{"formula": "a-InGaZnO4 model prepared by cooling at 3 K/ps", "case": "O atom (bonded to 1 In, 1 Ga and 2 Zn; 2.93 Å from the defect) at interstitial H (charge -1; as H on metal; nearest metals Zn at 1.7 Å, In at 1.8 Å, In at 2.8 Å, Ga at 3.3 Å and Zn at 3.5 Å)", "xc": "LAK on r2SCAN geometries", "remark": "such values missed their lab check; a learned potential made the glass; usually not the lowest form at this charge", "quadrupole coupling C_Q of ¹⁷O [MHz]": -2.50}